Calculated properties

compound & space group & case & method & result \\
\hline
Nb3VO8 & Cmmm & +2.4% uniaxial strain along [001], other dimensions held & DFT (PBEsol) & DOS near E$_{F}$ (about ±0.4 eV) 0.502 states/eV per atom; spin polarisation in the vicinity of the Fermi level 30.94 %; max. atomic spin moment m$_{s}$ 1.944 μB; total energy per atom referenced to zero strain 6.162 meV per atom; σ (uniaxial, tension positive) 7.767 GPa \\
Co$_{2}$FeB & No. 62 & - & SCAN & DOS near E$_{F}$ (about ±0.4 eV) 0.649 states/eV per atom; spin polarisation in the vicinity of the Fermi level -58.06 %; max. atomic spin moment m$_{s}$ 2.757 μB \\
Ge$_{7}$Sn$_{5}$ & No. 146 & - & DFT (PBEsol) & DOS near E$_{F}$ (about ±0.4 eV) 0.102 states/eV per atom \\
ZrTa3Nb4N8 & P3m1 & at 6 GPa & MS2 & DOS near E$_{F}$ (about ±0.4 eV) 0.218 states/eV per atom \\